r2SCAN predicts that tetragonal intermetallic Ti$_2$AgZn in P4mm, no. 99 has a computed bandgap energy of 0.00 eV. HSE06 gives monoclinic As1 Na1 O5 Pb1 in C2/c, no. 15 a computed bandgap energy of 2.81 eV. HSE06 gives orthorhombic lanthanum technetium oxide La$_3$TcO$_7$ in Cmcm, no. 63 a computed bandgap energy of 1.63 eV. GW (G₀W₀@r2SCAN) predicts that rhombohedral magnesium nickel oxide Mg$_3$Ni$_5$O$_8$ in R-3m, no. 166 has a computed bandgap energy of 4.19 eV. HSE06 gives YAgSeS in Cmm2 a computed bandgap energy of 1.84 eV. r2SCAN predicts that orthorhombic intermetallic CaLa$_2$Pd in Cmcm, no. 63 has a computed bandgap energy of 0.00 eV. r2SCAN gives Sr3Rh7Ga2 in R-3m a computed bandgap energy of 0.00 eV. r2SCAN predicts that C-type AlP$_3$O$_9$ has a computed bandgap energy of 6.76 eV. HSE06 predicts that rhombohedral lithium silver neptunium sulfide Li$_2$AgNp$_3$S$_8$ in R3m, no. 160 has a computed bandgap energy of 1.02 eV. HSE06 gives monoclinic In1 Li1 P2 Se6 in C2, no. 5 a computed bandgap energy of 2.03 eV. HSE06 predicts that monoclinic rubidium samarium dysprosium selenide Rb$_3$SmDy$_2$Se$_6$ in C2/m, no. 12 (remark: 4f levels left out) has a computed bandgap energy of 2.68 eV. r2SCAN gives rhombohedral strontium thorium uranium nitride Sr$_3$Th$_3$UN$_8$ in R-3m, no. 166 a computed bandgap energy of 1.49 eV. HSE06 gives tetragonal yttrium indium selenide Y$_5$InSe$_4$ in I4/m, no. 87 a computed bandgap energy of 0.00 eV. HSE06 predicts that orthorhombic Nb1 Po2 Rb3 Se2 in Fmm2, no. 42 has a computed bandgap energy of 1.83 eV. HSE06 gives triclinic Ba1 O8 P2 V1 in P-1, no. 2 a computed bandgap energy of 2.65 eV. r2SCAN gives monoclinic Cl4 F2 Ir1 K2 in C2/m, no. 12 a computed bandgap energy of 0.22 eV.